Simulation summary

Fe2Co2PdNi3 (Pmm2), [100], [010] shear strain component = +4.5% | DFT (PBEsol) | calculated band gap: 0.0 eV
NaCoO2 (Pmmn) | WC+U | largest spin moment on one atom: 2.829 μB